α-cristobalite SiO2(101) with 4.9 single silanols per nm², C atom (in C9H23HfN3; bonded to 3 H and N; C-N 1.45 Å; one of 2 alike) of the adsorbed product of the step O-Hf(NEtMe)3* + H → O-Hf(NEtMe)2(NMeCHMe)* + H2 (earlier: Hf(NEtMe)4 binds at O-H and loses NEtMe as HNEtMe), coverage 0.61 per nm² by r²SCAN ΔSCF on r²SCAN+rVV10 geometries (remark: its lab check passed, but had no case like this; the product may have lower forms) → core-level C 1s binding energy (from the vacuum level of the adsorbate-free surface, calibrated to one measured line) 290.59 eV